Relaxed structures from a DFT study of the aqueous equilibrium [WO(OH)3(H2O)2] + C6H6O2 ⇌ [WO(C6H4O2)(OH)(H2O)2] + 2 H2O; ligand, in any protonation state: catecholate

They can include metastable forms and fragments. Learned potentials proposed many of the starting structures.

A dissolved species (6 C, 9 H, 6 O and 1 W atoms, doublet), relaxed in B3LYP-D4 in a continuum of water:
22
pbc="F F F"
W 1.66 0.881 0.323
O 0.684 -0.256 -1.044
C -0.668 -0.193 -0.97
C -1.545 -0.86 -1.825
C -2.928 -0.71 -1.632
C -3.423 0.092 -0.598
C -2.542 0.761 0.267
C -1.171 0.614 0.074
O -0.218 1.203 0.852
H -1.149 -1.487 -2.628
H -3.622 -1.229 -2.299
H -4.501 0.2 -0.457
H -2.911 1.39 1.081
O 1.415 -1.219 1.373
O 2.297 1.278 2.14
O 3.622 -0.014 0.027
O 2.059 2.274 -0.615
H 1.353 -1.989 0.783
H 2.063 -1.452 2.057
H 1.663 1.689 2.749
H 3.673 -0.848 -0.473
H 4.186 -0.125 0.814

A dissolved species (6 C, 7 H, 5 O and 1 W atoms, doublet), relaxed in B3LYP-D4 in a continuum of water:
19
pbc="F F F"
W 0.852 0.962 1.746
O -0.93 0.794 0.904
C -0.946 0.247 -0.346
C -2.074 0.15 -1.155
C -1.946 -0.457 -2.416
C -0.712 -0.954 -2.846
C 0.426 -0.856 -2.027
C 0.298 -0.251 -0.781
O 1.313 -0.088 0.117
H -3.033 0.541 -0.805
H -2.823 -0.539 -3.063
H -0.626 -1.425 -3.828
H 1.396 -1.241 -2.351
O 0.078 0.517 3.478
O 1.25 2.632 1.603
O 2.584 0.105 2.622
H 3.225 -0.394 2.084
H -0.89 0.546 3.549
H 2.559 -0.288 3.514

A dissolved species (6 C, 11 H, 7 O and 1 W atoms, doublet), relaxed in B3LYP-D4 in a continuum of water:
25
pbc="F F F"
W 1.075 -0.589 1.659
O -0.302 -0.763 0.209
C -0.436 -0.139 -0.984
C -1.294 0.956 -1.159
C -1.423 1.564 -2.412
C -0.694 1.08 -3.503
C 0.165 -0.013 -3.343
C 0.296 -0.623 -2.093
O 1.132 -1.694 -1.956
H -1.858 1.318 -0.298
H -2.095 2.418 -2.533
H -0.79 1.55 -4.484
H 0.742 -0.405 -4.184
O 1.873 0.935 0.743
O 1.839 0.159 3.322
O -0.63 0.942 2.322
O 2.138 -1.896 1.27
O -0.242 -1.849 2.866
H -0.332 -1.657 3.816
H -0.737 1.078 3.278
H -1.518 0.753 1.977
H 1.128 -1.991 -1.03
H 1.583 1.092 -0.171
H 1.522 -0.216 4.159
H -1.141 -2.008 2.527

A dissolved species (6 C, 9 H, 6 O and 1 W atoms, doublet), relaxed in B3LYP-D4 in a continuum of water:
22
pbc="F F F"
W 1.123 -1.902 0.734
O -0.105 0.125 1.193
C -0.651 0.703 0.068
C -1.41 1.865 0.051
C -1.893 2.334 -1.18
C -1.605 1.637 -2.358
C -0.838 0.465 -2.329
C -0.353 -0.016 -1.106
O 0.388 -1.128 -0.989
H -1.619 2.391 0.986
H -2.494 3.246 -1.211
H -1.981 2.007 -3.315
H -0.609 -0.085 -3.244
O 2.126 -3.179 0.16
O 2.652 -0.357 0.569
O 1.33 -1.851 2.686
O -0.595 -2.789 1.023
H 2.064 -1.322 3.037
H 2.987 0.076 1.374
H 2.519 0.344 -0.093
H -0.723 -3.141 1.919
H -0.315 0.576 2.026

A dissolved species with 12 outer waters (6 C, 33 H, 18 O and 1 W atoms, doublet), relaxed in B3LYP-D4 in a continuum of water:
58
pbc="F F F"
W 0.328 0.572 -0.247
O -0.616 -0.406 -1.804
C -1.957 -0.212 -1.845
C -2.787 -0.671 -2.869
C -4.163 -0.396 -2.805
C -4.696 0.32 -1.729
C -3.863 0.776 -0.695
C -2.498 0.51 -0.762
O -1.598 0.9 0.189
H -2.358 -1.235 -3.7
H -4.818 -0.749 -3.605
H -5.768 0.528 -1.687
H -4.264 1.337 0.152
O -0.014 -1.522 0.59
O 0.886 0.938 1.581
O 2.261 -0.272 -0.497
O 0.759 2.016 -1.109
H 0.158 -2.235 -0.072
H 0.435 -1.776 1.438
H 0.337 1.384 2.27
H 2.446 -0.836 -1.308
H 2.709 -0.693 0.297
O 0.304 -3.045 -1.67
H 1.221 -2.886 -1.969
H -0.153 -2.227 -1.96
O 0.751 2.418 -3.824
H 1.285 3.174 -4.11
H 0.827 2.386 -2.842
O 2.479 2.563 4.644
H 2.723 2.02 5.409
H 2.921 2.131 3.87
O 1.136 -2.109 2.964
H 0.523 -1.606 3.564
H 1.066 -3.039 3.23
O 0.832 -0.358 -4.145
H 0.223 -0.426 -3.373
H 0.975 0.61 -4.215
O -0.663 -0.644 4.359
H -1.038 -1.001 5.178
H -1.421 -0.572 3.718
O 3.413 -1.309 1.653
H 2.661 -1.627 2.208
H 3.973 -2.085 1.497
O -2.022 2.301 -4.265
H -1.051 2.357 -4.127
H -2.28 1.466 -3.843
O 2.631 -1.706 -2.667
H 3.528 -1.776 -3.026
H 2.094 -1.195 -3.333
O -0.163 2.066 3.858
H -0.345 1.171 4.217
H 0.739 2.284 4.192
O -2.6 -0.223 2.536
H -3.01 -1.027 2.183
H -2.194 0.212 1.751
O 3.423 1.492 2.304
H 2.499 1.341 1.975
H 3.795 0.592 2.275

A dissolved species with 12 outer waters (6 C, 33 H, 18 O and 1 W atoms, doublet), relaxed in B3LYP-D4 in a continuum of water:
58
pbc="F F F"
W -0.51 0.686 -0.679
O -1.467 -0.384 -2.116
C -2.771 -0.657 -1.857
C -3.615 -1.369 -2.708
C -4.946 -1.589 -2.317
C -5.419 -1.105 -1.093
C -4.569 -0.389 -0.234
C -3.25 -0.17 -0.623
O -2.332 0.499 0.134
H -3.234 -1.743 -3.661
H -5.614 -2.145 -2.979
H -6.456 -1.282 -0.799
H -4.923 -0.004 0.725
O -0.129 -1.374 0.065
O 0.273 1.14 1.106
O 1.44 0.264 -1.446
O -0.531 2.258 -1.408
H 0.174 -2.156 -0.491
H -0.144 -1.622 1.025
H 0.912 0.505 1.481
H 1.87 0.981 -2.011
H 2.127 -0.03 -0.776
O -2.416 -0.127 2.858
H -2.465 0.081 1.897
H -1.97 0.665 3.23
O -0.754 2.067 3.394
H -0.438 1.814 2.484
H -1.145 2.949 3.301
O -0.304 -1.802 2.72
H -1.119 -1.245 2.858
H -0.507 -2.681 3.073
O 1.55 4.14 -1.275
H 0.707 3.643 -1.328
H 1.902 3.878 -0.394
O -0.081 -2.057 -3.752
H 0.629 -1.54 -4.162
H -0.6 -1.402 -3.223
O 2.559 2.161 -2.866
H 2.319 2.964 -2.334
H 3.526 2.107 -2.833
O 3.385 -3.106 -0.825
H 3.403 -2.208 -0.417
H 3.994 -3.053 -1.577
O 3.243 -0.58 0.295
H 4.069 -0.074 0.316
H 2.872 -0.543 1.218
O 2.01 2.016 3.944
H 1.03 2.099 3.933
H 2.276 2.475 3.122
O 0.711 -3.353 -1.443
H 0.529 -2.964 -2.331
H 1.689 -3.3 -1.317
O 2.134 -0.502 2.74
H 1.294 -0.987 2.9
H 2.097 0.332 3.267
O 2.321 2.989 1.183
H 1.562 2.363 1.085
H 3.095 2.468 0.918
